Simulation summary

[r2SCAN] V2IrN (space group R-3m): spectral width of the hyperbolic regime = 0.00 eV, mean imaginary dielectric constant ε₂ due to interband transitions at wavelengths of 800 to 2500 nm = 54
[r2SCAN] CaSc5Au6 (space group Immm, No. 71): spectral width of the hyperbolic regime = 0.00 eV, mean imaginary dielectric constant ε₂ due to interband transitions at wavelengths of 800 to 2500 nm = 21
[r2SCAN] Ni9InSb2 (space group P4/mmm, No. 123): spectral width of the hyperbolic regime = 0.00 eV, mean imaginary dielectric constant ε₂ due to interband transitions at wavelengths of 800 to 2500 nm = 57
[r2SCAN] LuAg4 (space group I4/m): spectral width of the hyperbolic regime = 0.00 eV, mean imaginary dielectric constant ε₂ due to interband transitions at wavelengths of 800 to 2500 nm = 21
[r2SCAN] CaMgAg (space group C2/m, No. 12): spectral width of the hyperbolic regime = 0.00 eV, mean imaginary dielectric constant ε₂ due to interband transitions at wavelengths of 800 to 2500 nm = 35
[r2SCAN] Y5Pd6 (space group Cmmm, No. 65): spectral width of the hyperbolic regime = 0.00 eV, mean imaginary dielectric constant ε₂ due to interband transitions at wavelengths of 800 to 2500 nm = 29
[r2SCAN] LaNi2Au3 (space group Imm2): spectral width of the hyperbolic regime = 0.00 eV, mean imaginary dielectric constant ε₂ due to interband transitions at wavelengths of 800 to 2500 nm = 47
[r2SCAN] Sr2RhSn8 (space group P4/mmm, No. 123): spectral width of the hyperbolic regime = 0.00 eV, mean imaginary dielectric constant ε₂ due to interband transitions at wavelengths of 800 to 2500 nm = 78